Calculations on an O atom (bonded to 3 In; 3.08 Å from the defect) at interstitial H (charge -1; as a hydroxyl; nearest metals Ga at 2.4 Å, In at 2.5 Å, In at 2.8 Å, In at 3.0 Å and In at 3.6 Å) in amorphous In-Ga-Zn-O (In:Ga:Zn = 3:2:1) with HSE06 on r²SCAN geometries (remark: such values missed their lab check; a learned potential made the glass; it may ionize in a larger cell; metals trap two of the electrons, and in HSE06 such forms are almost never as stable as charge +1) yield a ¹⁷O quadrupolar coupling constant C_Q of 4.70 MHz. Calculations on an O atom (bonded to 2 In and 1 Ga; 2.92 Å from the defect) at an O vacancy (charge 0; the missing O was bonded to 2 In and 1 Ga; nearest metals Ga at 1.7 Å, In at 1.9 Å, In at 2.4 Å, In at 3.0 Å and Ga at 3.1 Å) in non-crystalline In-Ga oxide of metal composition In:Ga = 2:1 with LAK on r²SCAN geometries (remark: such values missed their lab check; a learned potential made the glass) yield a ¹⁷O quadrupolar coupling constant C_Q of 4.88 MHz. Calculations on an O atom (bonded to 2 In and 2 Zn at 1.97 to 2.29 Å) in amorphous In-Ga-Zn-O (In:Ga:Zn = 4:1:1) (defect-free, melt-quenched sample 5) with r2SCAN (remark: such values missed their lab check; a learned potential made the glass; the sign means little, as η is near 1) yield a ¹⁷O quadrupolar coupling constant C_Q of 1.87 MHz and an asymmetry η_Q of the quadrupole coupling tensor of 0.96. With LAK on r²SCAN geometries, we obtain for an O atom (bonded to 1 In and 2 Zn; 2.81 Å from the defect) at an O vacancy holding two H (charge +2; as one H on metal and a hydroxyl; the missing O was bonded to 2 In and 1 Zn; nearest metals In at 1.8 Å, Zn at 2.5 Å, Zn at 2.7 Å, In at 2.8 Å and Zn at 3.2 Å) in amorphous In-Ga-Zn oxide (In:Ga:Zn = 2:1:2) (remark: such values missed their lab check; a learned potential made the glass; the structure isn't a minimum in HSE06; includes a lasting rearrangement of the glass) a ¹⁷O quadrupolar coupling constant C_Q of 4.91 MHz. Calculations on an O atom (bonded to 1 In, 1 Ga and 1 Zn; 1.64 Å from the defect) at interstitial H (charge +1; as a hydroxyl; nearest metals Ga at 2.3 Å, Zn at 2.3 Å, Zn at 2.7 Å, Ga at 2.8 Å and In at 3.0 Å) in reduced-density amorphous InGaZnO4 (ρ = 5.53 g cm⁻³) with HSE06 on r²SCAN geometries (remark: such values missed their lab check; a learned potential made the glass) yield a ¹⁷O quadrupolar coupling constant C_Q of 3.92 MHz. Calculations on an O atom (bonded to 1 In and 3 Zn; 1.58 Å from the defect) at an O vacancy with one H 3.7 Å away (charge +1; as H on metal; the missing O was bonded to 3 In and 2 Zn; the metals nearest to the vacant site are Zn at 2.2 Å, In at 2.2 Å, In at 2.3 Å, In at 2.5 Å and Zn at 2.5 Å) in amorphous In-Ga-Zn oxide (In:Ga:Zn = 2:1:3) with r2SCAN (remark: such values missed their lab check; a learned potential made the glass) yield a ¹⁷O quadrupolar coupling constant C_Q of -3.22 MHz and an asymmetry η_Q of the quadrupole coupling tensor of 0.59. With r2SCAN, we obtain for an O atom (bonded to 1 In and 2 Ga; 3.51 Å from the defect) at interstitial H (charge +1; as a hydroxyl; nearest metals Ga at 2.3 Å, Ga at 2.5 Å, Ga at 2.5 Å, Ga at 2.9 Å and Zn at 3.0 Å) in amorphous In-Ga-Zn-O (In:Ga:Zn = 2:3:1) (remark: such values missed their lab check; a learned potential made the glass; includes a lasting rearrangement of the glass) a ¹⁷O quadrupolar coupling constant C_Q of 5.19 MHz and an asymmetry η_Q of the quadrupole coupling tensor of 0.32. Calculations on an O atom (bonded to 1 In, 1 Ga and 1 Zn; 2.85 Å from the defect) at interstitial H (charge -1; as a hydroxyl; nearest metals Ga at 2.5 Å, In at 2.7 Å, In at 2.9 Å, In at 2.9 Å and In at 2.9 Å) in amorphous In-Ga-Zn-O (In:Ga:Zn = 10:1:1) with r2SCAN (remark: such values missed their lab check; a learned potential made the glass; metals trap two of the electrons, and in HSE06 such forms are almost never as stable as charge +1; the sign means little, as η is near 1) yield a ¹⁷O quadrupolar coupling constant C_Q of -4.09 MHz and an asymmetry η_Q of the quadrupole coupling tensor of 0.96. With r2SCAN, we obtain for an O atom (bonded to 3 In and 1 Zn; 3.11 Å from the defect) at an O vacancy with one H 4.2 Å away (charge -1; as H on metal; the missing O was bonded to 4 Zn; the metals nearest to the vacant site are Zn at 1.5 Å, Zn at 1.7 Å, In at 2.1 Å, Zn at 2.7 Å and Zn at 3.3 Å) in amorphous In-Ga-Zn-O (In:Ga:Zn = 1:1:4) (remark: such values missed their lab check; a learned potential made the glass; it may ionize in a larger cell; metals trap two of the electrons, and in HSE06 such forms are almost never as stable as charge +1) a ¹⁷O quadrupolar coupling constant C_Q of -2.23 MHz and an asymmetry η_Q of the quadrupole coupling tensor of 0.39. Calculations on an O atom (bonded to 2 Ga and 1 Zn; 3.87 Å from the defect) at an O vacancy holding two H (charge +2; as one H on metal and a hydroxyl; the missing O was bonded to 1 In, 1 Ga and 1 Zn; nearest metals Ga at 2.1 Å, Zn at 2.2 Å, In at 2.7 Å, Ga at 2.8 Å and Zn at 3.1 Å) in amorphous In-Ga-Zn-O (In:Ga:Zn = 1:4:1) with r2SCAN (remark: such values missed their lab check; a learned potential made the glass) yield a ¹⁷O quadrupolar coupling constant C_Q of 6.19 MHz and an asymmetry η_Q of the quadrupole coupling tensor of 0.24. With r2SCAN, we obtain for an O atom (bonded to 3 Ga; 3.89 Å from the defect) at an O vacancy (charge +2; the missing O was bonded to 3 Ga; nearest metals Ga at 1.9 Å, Ga at 2.2 Å, Ga at 2.8 Å, Ga at 3.0 Å and Ga at 3.3 Å) in non-crystalline In-Ga oxide of metal composition In:Ga = 1:5 (remark: such values missed their lab check; a learned potential made the glass; includes a lasting rearrangement of the glass; the sign means little, as η is near 1) a ¹⁷O quadrupolar coupling constant C_Q of 5.15 MHz and an asymmetry η_Q of the quadrupole coupling tensor of 0.93. With HSE06 on r²SCAN geometries, we obtain for an O atom (bonded to 3 Ga; 2.98 Å from the defect) at interstitial H (charge +1; as a hydroxyl; nearest metals Ga at 2.6 Å, Ga at 2.6 Å, Ga at 2.7 Å, Ga at 3.1 Å and In at 3.3 Å) in non-crystalline In-Ga oxide of metal composition In:Ga = 1:2 (remark: such values missed their lab check; a learned potential made the glass; includes a lasting rearrangement of the glass) a ¹⁷O quadrupolar coupling constant C_Q of 6.25 MHz. With HSE06 on r²SCAN geometries, we obtain for an O atom (bonded to 2 In and 1 Zn at 1.89 to 2.12 Å) in non-crystalline In-Zn oxide of metal composition In:Zn = 5:1 (defect-free, melt-quenched sample 5) (remark: such values missed their lab check; a learned potential made the glass) a ¹⁷O quadrupolar coupling constant C_Q of 5.31 MHz. With HSE06 on r²SCAN geometries, we obtain for an O atom (bonded to 2 Ga and 1 Zn; 2.48 Å from the defect) at an O vacancy holding two H (charge +2; as one H on metal and a hydroxyl; the missing O was bonded to 2 Ga and 1 Zn; nearest metals Ga at 1.8 Å, Ga at 2.1 Å, Zn at 2.5 Å, Ga at 2.9 Å and Ga at 3.1 Å) in non-crystalline Ga-Zn oxide of metal composition Ga:Zn = 5:1 (remark: such values missed their lab check; a learned potential made the glass) a ¹⁷O quadrupolar coupling constant C_Q of 5.47 MHz. With r2SCAN, we obtain for an O atom (bonded to 1 Ga and 3 Zn at 1.84 to 2.34 Å) in non-crystalline Ga-Zn oxide of metal composition Ga:Zn = 1:2 (defect-free, melt-quenched sample 4) (remark: such values missed their lab check; a learned potential made the glass) a ¹⁷O quadrupolar coupling constant C_Q of -2.72 MHz and an asymmetry η_Q of the quadrupole coupling tensor of 0.68. Calculations on an O atom (bonded to 4 In; 3.84 Å from the defect) at an O vacancy with one H 4.4 Å away (charge -1; as H on metal; the missing O was bonded to 2 In and 2 Zn; the metals nearest to the vacant site are In at 1.8 Å, In at 2.0 Å, Zn at 2.2 Å, Zn at 3.2 Å and In at 3.5 Å) in non-crystalline In-Zn oxide of metal composition In:Zn = 2:1 with r2SCAN (remark: such values missed their lab check; a learned potential made the glass; the structure isn't a minimum in HSE06; it may ionize in a larger cell; metals trap two of the electrons, and in HSE06 such forms are almost never as stable as charge +1) yield a ¹⁷O quadrupolar coupling constant C_Q of -2.79 MHz and an asymmetry η_Q of the quadrupole coupling tensor of 0.62.